Computed values

Within DD-RSH-CAM, In-site Pd in tetragonal ordered In0.5Al0.5P (P-4m2) is found to have a distance from the Pd atom to its nearest neighbour, P (charge +1) of 2.37 Å, a displacement of the Pd atom from the lattice site (charge +1) of 0.02 Å, a distance from the Pd atom to its nearest neighbour, P (charge 0) of 2.35 Å, a displacement of the Pd atom from the lattice site (charge 0) of 0.05 Å, a distance from the Pd atom to its nearest neighbour, P (charge -1) of 2.41 Å and a displacement of the Pd atom from the lattice site (charge -1) of 0.01 Å.